{"compound": "a-Si₃N₄ surface at coverages of 4.3 nm⁻² for NH₂ and 4.3 nm⁻² for NH", "system": "etch step (*N)2SiF2 + HF(g) + HF(g) → (*N)SiF3 + *NH + HF(g) (HF breaking the Si-N back bond, with a second HF as the proton's relay; once the site has reacted with 1 HF), at the Si that starts bonded to F at 1.59, F at 1.60, N at 1.71 and N at 1.73 Å, whose 1.71 Å bond breaks, 1.16 nm² cell", "method": "transition-state theory on RPBE//r²SCAN+rVV10", "remark": "r2SCAN+rVV10 missed its lab check on barriers; a higher saddle may lie on the way; a proton is already shared or passed in the adsorbed state; its edge-sharing tetrahedra may be unusually reactive; one patch of a glass that a learned potential made; one site of one small amorphous model; the surface is metastable, as it has a lower form", "log10 of the forward rate constant (s⁻¹) at 25 °C, starting from the adsorbed reactant": -6.3, "log10 of the forward rate constant (s⁻¹) at 250 °C, starting from the adsorbed reactant": 1.9, "log10 of the forward rate constant (s⁻¹) at 600 °C, starting from the adsorbed reactant": 6.2}
{"compound": "hydroxylated α-cristobalite SiO₂(101) (single silanols, 4.9 OH/nm²)", "system": "reaction O-AlMe2* + MeOH → O-AlMe(OMe)* + CH4 (co-reactant's ligand exchange; following O-H* + AlMe3 → O-AlMe2* + CH4; the grafted Al is bonded to one O and one OH of the surface), 1.63 nm² cell", "method": "transition-state theory on HSE06-D3(BJ)//r²SCAN+rVV10 with a CCSD(T) cluster correction", "remark": "r2SCAN+rVV10 missed its lab check on barriers", "log_10 k(100 °C) for barrier crossing by the adsorbed reactant (k in s⁻¹)": 0.1, "log_10 k(200 °C) for barrier crossing by the adsorbed reactant (k in s⁻¹)": 2.6, "log_10 k(300 °C) for barrier crossing by the adsorbed reactant (k in s⁻¹)": 4.3, "log_10 k(400 °C) for barrier crossing by the adsorbed reactant (k in s⁻¹)": 5.4}